Calculated properties

InGaZnO$_{4}$ (amorphous, quench rate = 270 K/ps), O atom (bonded to 3 In and 1 Zn at 1.89 to 2.32 Å), defect-free, quenched sample 4
functional: r2SCAN with semicore states
remark: such values missed their lab check; a learned potential made the glass
C_Q(¹⁷O): 2.61 MHz

extra iridium atom in fluorosilicate glass (SiOF) with F content of 7%, mean over cells' lowest sites
functional: r2SCAN+rVV10 on r2SCAN geometries
remark: not checked against measurements; the glass is a bond-switching model; inside a band
(2+/3+) thermodynamic transition level above the valence band edge: -0.97 eV

reaction Ir(acac)(CO)2(g) + 3 O3(g) → Ir(s) + 7 CO(g) + 7/2 H2(g) + 3 O2(g), acac: acetylacetonate
functional: rev-vdW-DF2
remark: this method missed its lab check, putting depositions too far uphill
ZPE-uncorrected reaction energy (electronic energies only): -1.69 eV
Δ$_{r}$G at 200 °C, p$_{i}$ = 1 bar for every gas: -9.27 eV
Δ$_{r}$G at 300 °C, p$_{i}$ = 1 bar for every gas: -10.63 eV
Δ$_{r}$G at 400 °C, p$_{i}$ = 1 bar for every gas: -11.98 eV

PH$_{2}$* → PH* + H* on Co(0001)
functional: optB88-vdW//rev-vdW-DF2
remark: not checked against measurements
ΔE of reaction with adsorbates at infinite separation: -0.50 eV

the (10-11)[1-210] symmetric tilt grain boundary in hcp Ti
functional: PBEsol + Landauer transport
remark: the same calculation in r2SCAN missed its lab check
specific resistance (resistance × area): 1.83 fΩ m²
mean electron reflectivity: 54.2 %
ballistic Landauer conductance per unit area: 0.2953 ×10¹⁵ S/m²

an N vacancy near the interface of Si2N2O on Si(001), 0.2 Å into the Si from interface 1, total charge +2, reaction: H in the N vacancy → the vacancy + H on a nearby anion
functional: r²SCAN
remark: one path at one site in one model; not checked against measurements
E$_{a}$,fwd: 2.13 eV
activation energy of the reverse reaction: 1.69 eV
reaction energy: 0.44 eV

gaseous AlMe(NMe2)2⁻, doublet, anion of: bis(dimethylamido)(methyl)aluminium
functional: ωB97X-D3(BJ)
remark: the ion is at best metastable
r(Al-C) (center to ligand): 2.007 Å
r(Al-N) (center to ligand): 1.854 Å
smallest C–Al–N valence angle: 109 deg
largest carbon–aluminum–nitrogen bond angle: 115 deg
N–Al–N interatomic angle: 106 deg

slab model of the orthorhombic Pbcn ZrO$_{2}$ (001) surface (free-standing, 6 cation layers), indexed on a 5.0 × 5.6 × 5.2 Å cell, bare
functional: r2SCAN+rVV10
remark: not checked against measurements; the Pbcn crystal isn't quite a minimum; the film left that phase as it relaxed, and what it became depends on the search
cation layer 1 effective coordination number (layers numbered from the surface, mean of top and bottom): 4.9
cation layer 2 effective coordination number (layers numbered from the surface, mean of top and bottom): 6.4
cation layer 3 effective coordination number (layers numbered from the surface, mean of top and bottom): 6.4

gas-phase dissociative ionization e⁻ + GaCl(NMe2) → GaCl + NMe2⁺ + 2 e⁻
functional: B2GP-PLYP-D3(BJ)//ωB97X-D3(BJ)
remark: not checked against measurements; a ground state's spin is unsure; the ion is taken intact, though it has a lower isomer
thermochemical threshold at 0 K: 9.73 eV

formation of SiI$_{3}$* and iPr-amd* from SiI$_{3}$N(C(CH$_{3}$)(NCH(CH$_{3}$)$_{2}$))(CH(CH$_{3}$)$_{2}$)* on the CoSi(100) surface terminated by Co and Si atoms, iPr-amd: N,N'-diisopropylacetamidinate
functional: RPBE//rev-vdW-DF2
remark: not checked against measurements; an adsorbate has partly split; a lower, chelated state may have been missed
ΔE of reaction with adsorbates at infinite separation: -1.55 eV

a-SiO$_{2}$ (4.1 F/nm²), O atom (in C4H12HfO4; bonded to C and Hf; one of 3 alike) of reacted Hf(OMe)4 (split into C3H9HfO3 (on O) and CH3O (on Si)), coverage 0.69 per nm²
functional: r2SCAN on r2SCAN+rVV10 geometries
remark: one small patch, and a learned potential made the glass; the surface is metastable, as it has a lower form; other products may be lower
ground-state q$_{Bader}$(O): -1.22 e
Bader charge on O in the core-hole state, including the charge of the hole: -0.70 e
ΔN$_{Bader}$ of the adsorbate (core-hole state minus ground state, overestimates charge transfer): 0.11
max–min spread in initial-state O 1s chemical shifts among like atoms: 0.29 eV

rock-salt MgO with 4 Be for Mg in 16 formula units, one quasi-random cell, (111) film clamped to the lattice of VN, space group P1, pseudocubic axes a ≤ b ≤ c, single domain at 0 K and fixed strain
functional: r2SCAN+rVV10 with PBEsol's Born charges and ε∞
remark: not checked against measurements; for one orientation of the dopants; r2SCAN+rVV10 misses the rise in permittivity seen in real (Be,Mg)O films
effective dielectric constant perpendicular to the film plane over a ±1 MV/cm field range: 10.0
out-of-plane induced polarization at 1 MV/cm: 0.80 μC cm⁻²
stored energy density at an out-of-plane field of 1 MV/cm: 0.40 J/cm³

substitutional NH on the S site in a freestanding 2H-MoS$_{2}$ monolayer
functional: dielectric-dependent range-separated hybrid r2SCAN
charge state with the lowest formation energy at midgap E$_{F}$: 0.00 e
only stable charge state q: 0.00 e

rhodium monosilicide in Pnma, B trapped at a vacancy of Si, B next to 6 Rh and 2 Si, including the vacancy's formation, B taken from α-rhombohedral B, removed Si referred to the pure element
functional: r2SCAN+rVV10 on rescaled r2SCAN geometries
remark: not checked against measurements
solution energy without ZPE correction: 2.04 eV

(100) silicon with a 2×1 dimer reconstruction and every dimer atom singly F-terminated, etch step (*Si)2(*SiF)SiF + HF(g) → (*Si)2SiF2 + *SiHF (HF breaking the Si-Si dimer bond; doped with P; P in place of a subsurface Si, two bonds from the site), 1.18 nm² cell
functional: transition-state theory on RPBE//r2SCAN+rVV10
remark: r2SCAN+rVV10 missed its lab check on barriers; a state is metallic, and so sensitive to the k-mesh; for very heavy doping, and the dopant's effect is uncertain by about 0.1 eV
base-10 logarithm of the reaction rate in s⁻¹ per unoccupied site, starting from the gaseous reactant at 1 Torr and 25 °C: -21.3
base-10 logarithm of the reaction rate in s⁻¹ per unoccupied site, starting from the gaseous reactant at 1 Torr and 250 °C: -10.7
base-10 logarithm of the reaction rate in s⁻¹ per unoccupied site, starting from the gaseous reactant at 1 Torr and 600 °C: -5.0

nickel monoaluminide in Pm$\bar{3}$m, interstitial nitrogen (N$_\text{i}$) diffusion, under 1 bar of N2, as if the solution stayed dilute and no compound formed
functional: r2SCAN + harmonic transition-state theory
remark: not checked against measurements
log₁₀[Φ/(atoms m⁻¹ s⁻¹)] at 100 °C: -8.9
log₁₀[Φ/(atoms m⁻¹ s⁻¹)] at 400 °C: 3.1
log₁₀[Φ/(atoms m⁻¹ s⁻¹)] at 800 °C: 8.8